Calculated properties

crystal & case & theory & remark & squared thickness-mode coupling factor k_t² [%] \\
\hline
wurtzite GaN with Mg on 12.5% of the cation sites and W on 4.17% of the cation sites & stress-free, one quasi-random Ga40Mg6W2N48 cell & LDA & not checked against measurements & 2.9 \\